compound & symmetry & system & theory & result \\
\hline
CrSSb & P213, #198 & - & DFT (r2SCAN) & distance to the convex hull 143 meV/atom; cohesive energy 3.47 eV atom⁻¹; crystallographic density Dx 5.67 g/cm³; energy of formation including the spin-orbit interaction -0.476 eV atom⁻¹ \\
CdC6O4Cl2·3H2O & C2/c, #15 & - & r2SCAN+rVV10 & distance to the convex hull 218 meV/atom; cohesive energy 4.62 eV atom⁻¹; crystallographic density Dx 2.59 g/cm³ \\
Ba3NiAu & C2/m & - & r2SCAN+rVV10 & single-crystal elastic constant C11 22.7 GPa; single-crystal elastic constant C12 8.5 GPa; single-crystal elastic constant C13 11.1 GPa; single-crystal elastic constant C22 37.7 GPa; single-crystal elastic constant C23 8.5 GPa; single-crystal elastic constant C33 30.7 GPa \\
Fe2Pd8Si & C2/m, #12 & - & DFT (r2SCAN) & magnetic moment at the Fe site 3.48 Bohr magnetons \\
K3Sc3Te8U & R-3m, #166 & - & r2SCAN+rVV10 & modulus of the U atomic spin moment with SO coupling 2.06 Bohr magnetons; net spin moment μS from a spin-orbit calculation 1.92 μB per formula unit \\
Ag2SiTe3 & Cc, #9 & - & r2SCAN+rVV10 & electron effective mass along a direction 4° from [001] 0.10 m0; electron effective mass m* along a direction tilted 4° from the reciprocal axis a* 0.16 m0; electron effective mass along the b axis 0.17 m0 \\
GeMgZn4 & F-43m, #216 & - & DFT (r2SCAN) & bulk modulus B 75 GPa \\
Li2O3Pb & C2/c, #15 & - & DFT (r2SCAN) & distance to the convex hull 9 meV/atom; cohesive energy 3.99 eV atom⁻¹; crystallographic density Dx 6.88 g/cm³; energy of formation including the spin-orbit interaction -1.535 eV atom⁻¹ \\
CdCsF6Mo & Imma, #74 & - & r2SCAN+U & mh* along c 42 m0 \\
AgPt12Sn3 & P4/mmm, #123 & 119Sn nuclear gamma resonance (NGR) spectrum & DFT (r2SCAN) & site-averaged isomer shift δIS (CaSnO3 or SnO2 reference) 1.39 mm/s \\
Cr3FeTa4 & Pmmm, #47 & - & DFT (r2SCAN) & average volume per atom 14.6 Å³/atom \\
F6Fr2NaYb & Fm-3m, #225 & - & DFT (r2SCAN) & distance to the convex hull 0.0 meV/atom; crystallographic density Dx 6.67 g/cm³; energy of formation including the spin-orbit interaction -3.449 eV atom⁻¹ \\
Ba3MgO9Rh2 & P63/mmc, #194 & - & DFT (r2SCAN) & average volume per atom 13.6 Å³/atom \\
Ac2LuO7Sb & Imma, #74 & - & DFT (r2SCAN) & average electron effective mass 0.43 m0 \\
CdCsI4K & P21/m, #11 & - & r2SCAN+rVV10 & Cs 5p orbital occupancy per atom 6.0; band center ε_5p − E_VBM of occupied Cs states -7.41 eV; K 3p orbital occupancy per atom 6.0; band center ε_3p − E_VBM of occupied K states -12.82 eV; Cd 4d orbital occupancy per atom 10; band center ε_4d − E_VBM of occupied Cd states -7.66 eV \\
Ca5CdO6 & C2/m, #12 & - & r2SCAN with spin–orbit coupling & energy separation of the spin-split valence bands 0.00 meV; spin-splitting parameter α of the valence band 0.00 eV Å; CB spin splitting 0.00 meV; spin-splitting parameter α of the conduction band 0.00 eV Å \\
Nd4S12Si3 & R3c, #161 & - & DFT (r2SCAN) & energy spacing of the two uppermost valence bands 0.01 eV \\
Ag3BrCl3 & P21/m & - & r2SCAN+rVV10 & Ag 4d contribution to N(EF) in states per eV per Ag atom 0.54; Br 4p contribution to N(EF) in states per eV per Br atom 0.96; Cl 3p contribution to N(EF) in states per eV per Cl atom 0.45 \\
Cu3Ga4Y & P4/mmm, #123 & - & DFT (r2SCAN) & electric field gradient Vzz at Y 6.89 ×10²¹ V/m²; electric field gradient asymmetry η at the yttrium nucleus 0.00; electric field gradient Vzz at Ga -2.15 ×10²¹ V/m²; electric field gradient asymmetry η at the gallium nucleus 0.43; modulus of the gallium nuclear quadrupole coupling e²Qq/h 8.91 MHz; highest ν_NQR(Ga) 4.59 MHz \\
NiCuSi & P63/mmc & - & DFT (r2SCAN) & Ni 3d contribution to N(EF) in states per eV per Ni atom 0.24; Cu 3d contribution to N(EF) in states per eV per Cu atom 0.075; Si 3p contribution to N(EF) in states per eV per Si atom 0.23 \\
C16H30Cl4N4O2U & P-1, #2 & - & r2SCAN+rVV10 & N 2p orbital occupancy per atom 3.0; band center ε_2p − E_VBM of occupied N states -5.50 eV; H 1s orbital occupancy per atom 0.7; band center ε_1s − E_VBM of occupied H states -4.69 eV; U 6d orbital occupancy per atom 1.8; band center ε_6d − E_VBM of occupied U states -2.66 eV \\
Ca3LaPt8 & R3m & - & DFT (r2SCAN) & Pt–Pt nearest-neighbor distance 2.71 Å; minimum calcium–platinum bond distance d_min 3.11 Å; minimum lanthanum–platinum bond distance d_min 3.19 Å \\
La3Ni4Al2 & C2/m & - & DFT (r2SCAN) & average La Bader charge 1.23 e; average Ni Bader charge -1.36 e; average Al Bader charge 0.88 e \\
Ba2Bi2Sr & P-3m1, #164 & - & r2SCAN+rVV10 & shear modulus 11.6 GPa; modulus of elasticity 30.5 GPa; Poisson's ratio 0.31; crystallographic density Dx 5.86 g/cm³; bulk modulus (K) 27.1 GPa; universal anisotropy 0.95 \\